compound, symmetry, case, theory, computed direct band gap [eV]
Cd₂SeTe, "R3m, #160", -, r2SCAN+rVV10, 0.581
Sn₂AgCuSc₂S₆, "Cm, #8", uniaxial strain ∥ [100]: +1%, DFT-HSE06, 2.158